First-principles data

Q: What does r²SCAN ΔSCF on HSE06 geometries give for an O atom (bonded to 4 Al at 1.89 to 2.13 Å; 2.6 Å from the defect's centre; 1.9 Å into the amorphous Al2O3 from the interface) at an O vacancy (charge 0; 1.9 Å into the amorphous Al2O3 from the interface) in a stack of amorphous InGa3Zn2O8 with an amorphous Al2O3 overlayer (remark: atoms' shifts narrowly missed their lab check; one small model of the interface)?
A: The O 1s binding energy shift relative to the average inside the defect-free amorphous Al2O3 is 0.45 eV.

Task: estimate the r²SCAN ΔSCF result for an O atom (of a hydroxyl; neighbours Ga at 1.96 Å (which has 5 O), In at 2.17 Å (4 O); H at 0.978 Å; 0.98 Å from the defect) at interstitial H (charge -1; as a hydroxyl; nearest metals Ga at 2.4 Å, In at 2.8 Å, Ga at 2.9 Å, Ga at 3.1 Å and Ga at 3.4 Å) in amorphous In-Ga-O with In:Ga = 1:2 (remark: a learned potential made the glass; metals trap two of the electrons, and in HSE06 such forms are almost never as stable as charge +1; without the cell's charged background, about 0.2 eV higher per unit of positive charge).
Answer: EB(O 1s) − ⟨EB(O 1s, defect-free film)⟩ 0.80 eV

Task: estimate the PBEsol ΔSCF on r²SCAN+rVV10 geometries result for a surface O atom (bonded to 2 La, and to Hf of the adsorbate; 0.2 Å below the adsorbate-free surface's top heavy atom) beside the adsorbed product of the step O-H* + Hf(NEtMe)4 → O-Hf(NEtMe)3* + HNEtMe on hexagonal La2O3(0001) hydroxylated to 10.0 OH groups/nm² (surface coverage 0.83 nm⁻²) (remark: its lab check passed, but had no case like this; one of several forms of this termination; the surface is metastable, as it has a lower form; the substrate's O line converged slowly; the product may have lower forms; a little less sure, as it converged slowly).
Answer: ΔEB(O 1s) relative to the substrate line 0.53 eV

Q: What does r²SCAN ΔSCF give for a complex of Mg at the Sc position and Mg at the Sc position in cubic scandium(III) oxide in Ia-3, No. 206 (charge 0, on the Sc site with 6 O at 2.08 to 2.16 Å and the Sc site with 6 O at 2.12 Å, atom: O with 1 O at 1.53 Å, 2 Mg at 2.04 to 2.34 Å and 1 Sc at 2.29 Å, 2.0 Å from the defect) (remark: such values missed their lab check; less sure, as charge may have moved towards the hole)?
A: The O 1s core-electron binding energy shift (ΔCEBE) relative to the pristine lattice is 2.26 eV and the final-state term of the O 1s CLS (referenced to the defect-free bulk) is 0.13 eV.

Q: What does PBEsol ΔSCF on r²SCAN+rVV10 geometries give for an O atom (bonded to H and C, and to Hf of the surface) of intact adsorbed EtOH on hydroxylated monoclinic HfO2(-111), with 2.3 terminal OH, 2.3 bridging OH and 2.3 H2O per nm² (coverage 0.76 per nm²) (remark: not checked against measurements)?
A: The core-level O 1s binding-energy shift relative to O bonded to H and C in gaseous EtOH is -0.46 eV.

Q: What does r²SCAN ΔSCF give for an O atom (neighbours Ga at 1.88 Å (which has 4 O), Ga at 1.88 Å (4 O), Zn at 1.95 Å (4 O)) in amorphous Ga-Zn-O with Ga:Zn = 1:2 (sample 5, generated by quenching, no defect introduced) (remark: not checked against measurements; a learned potential made the glass)?
A: The EB(O 1s) − ⟨EB(O 1s, defect-free film)⟩ is 0.15 eV.

Task: estimate the PBEsol ΔSCF on r²SCAN geometries result for Al on Y's site next to a vacancy of Y in cubic Y2O3 in Ia-3 (charge -3, on the Y site with 6 O at 2.28 Å and the Y site with 6 O at 2.25 to 2.33 Å, atom: O with 1 Al at 1.77 Å and 2 Y at 2.18 to 2.37 Å, 1.8 Å from the defect) (remark: such values missed their lab check).
Answer: O 1s core-electron binding energy shift (ΔCEBE) relative to the pristine lattice -0.95 eV

Q: What does HSE06 ΔSCF on r²SCAN geometries give for Cu at the Hf position in hafnon (hafnium orthosilicate) (charge -3, atom: O with 1 Si at 1.60 Å, 1 Hf at 2.11 Å and 1 Cu at 2.18 Å, 2.2 Å from the defect) (remark: such values missed their lab check)?
A: The O 1s core-electron binding energy shift (ΔCEBE) relative to the pristine lattice is -1.85 eV.